C10H32CoN6O16S2 [P-1]
functional: r2SCAN+U+rVV10
S quadrupolar coupling magnitude: 0.776 MHz
highest pure quadrupole resonance frequency of sulfur: 0.400 MHz

CaCuGe2O6 [C2/c]
functional: r2SCAN+U
Ca-site V_zz: -2.03 ×10²¹ V/m²
asymmetry parameter η of the Ca EFG tensor: 0.89
Ca quadrupolar coupling magnitude: 2.00 MHz
highest pure quadrupole resonance frequency of calcium: 0.393 MHz
Cu-site V_zz: 16.2 ×10²¹ V/m²
asymmetry parameter η of the Cu EFG tensor: 0.08

Ba2Ag2Te3 (barium silver telluride) [C2/m]
functional: r2SCAN+rVV10
elastic modulus c11: 62.8 GPa
elastic modulus c12: 18.1 GPa
elastic modulus c13: 26.9 GPa
elastic modulus c22: 70.3 GPa
elastic modulus c23: 30.9 GPa
elastic modulus c33: 57.2 GPa

Ag3Cu4F12 (silver copper fluoride) [C2/m]
functional: r2SCAN+U
mean net atomic charge of Ag from Bader analysis: 0.97 e
mean net atomic charge of Cu from Bader analysis: 1.45 e
mean net atomic charge of F from Bader analysis: -0.73 e

BaPtAuBiSb [P2_1/m]
functional: r2SCAN+rVV10
density: 11 g cm⁻³

intermetallic Ba8InSn2 [Immm]
functional: r2SCAN meta-GGA
plasma frequency ω_p: 1.32 eV
Fermi velocity v_F (rms): 2.74 ×10⁵ m/s
ρ_0λ product: 83.2 ×10⁻¹⁶ Ω m²
lowest plasma frequency ω_p: 0.83 eV
ω_p,max: 1.92 eV
product of bulk resistivity and mean free path (ρ_0λ) along the optimal axis: 42.3 ×10⁻¹⁶ Ω m²

ScRh6Si4 (scandium rhodium silicide) [P-6m2]
functional: r2SCAN meta-GGA
400–700 nm absorption cross section per volume of a sphere in water in the small-particle limit: 14 μm²/μm³
700–1350 nm absorption cross section per volume of a sphere in water in the small-particle limit: 4.3 μm²/μm³

C12H30N8O6Pt [P-1]
functional: r2SCAN+rVV10
E above hull: 111 meV/atom
cohesive energy E_c: 4.33 eV atom⁻¹
density: 2.06 g cm⁻³
E_form (SOC): -0.399 eV atom⁻¹